Computed values

Ga2Al3N5 (R3m, no. 160), N_i[0] defect, 40-atom host supercell by r²SCAN => net magnetic moment of the simulation cell (spin only) 1 μ_B, max. atomic spin moment ms 0.416 μ_B
Na2LaYSe4 (P2/m), neutral La interstitial, 32-atom cell by r²SCAN+D3(BJ)-ATM (remark: doubtful: the moment doesn't fit the electron count, so bands are partly filled on this k-mesh) => net magnetic moment of the simulation cell (spin only) 0.642 μ_B, max. atomic spin moment ms 0.059 μ_B
Ba3W2O9 (R-3c, no. 167), Ga_W defect, 1 of 4 replaced by r²SCAN+rVV10 => net magnetic moment of the simulation cell (spin only) 3 μ_B, max. atomic spin moment ms 0.617 μ_B
Ti4CrCN4 (R3m, no. 160), C_i[0] defect, 40-atom host supercell by r²SCAN+rVV10 (remark: doubtful) => net magnetic moment of the simulation cell (spin only) 9.532 μ_B
Na2SrSnI6 (R3, no. 146), Se_I defect (site 1 of 2), 1 of 18 replaced by GGA-PBEsol => net magnetic moment of the simulation cell (spin only) 1 μ_B, max. atomic spin moment ms 0.180 μ_B
FrNaH2 (P4/nmm, no. 129), V_Na[0] defect, 32-atom host supercell by AM05 (remark: doubtful: the moment doesn't fit the electron count, so bands are partly filled on this k-mesh) => net magnetic moment of the simulation cell (spin only) 0.656 μ_B, max. atomic spin moment ms 0.026 μ_B
SrYAgSe3 (C2/m, no. 12), Se_Ag[0] defect, 36-atom host supercell by r²SCAN+D3(BJ) => net magnetic moment of the simulation cell (spin only) 1 μ_B, max. atomic spin moment ms 0.241 μ_B
MnAuO3 (P21/m, no. 11), V_O[0] defect (next to 1 Au and 2 Mn), 30-atom host supercell by vdW-DF-cx (remark: not the ground state; doubtful: the moment doesn't fit the electron count, so bands are partly filled on this k-mesh) => net magnetic moment of the simulation cell (spin only) 23.5 μ_B, max. atomic spin moment ms 3.710 μ_B